Calculated properties

Q: What does DFT-r2SCAN give for As₄Bi₃LuO₁₆ in No. 115?
A: The formation enthalpy is -1.69 eV/atom.

Q: What does r2SCAN+rVV10 give for the neutral point defect V_S in PdS₆Ta₂ in No. 12 (S-rich)?
A: The defect formation enthalpy ΔHf is 1.97 eV.

Q: What does r2SCAN+rVV10 give for Ba₂LaN₂ in No. 166?
A: The energy barrier for interlayer sliding is 0.07 meV Å⁻².

Task: estimate the DFT-r2SCAN result for a (103)-oriented AcGe₂Ni surface in No. 59 (no spin).
Answer: work function 3.87 eV